Simulation summary

formula; system; functional; remark; ¹⁷⁷Hf Fermi contact hyperfine interaction [MHz]; ¹⁷⁷Hf dipolar HFC A_dip (A∥ = A_iso + 2A_dip) [MHz]
monoclinic HfO2; Sc(Hf)-Sn(Hf) associate, charge 0, spin 1/2, about C1 symmetry, nucleus: Hf with 7 O at 2.04 to 2.23 Å, 2.23 Å from the atom with the most spin; DD-PBE0 on HSE06 geometries; the isotropic part lacks core polarization; -14.1; -0.66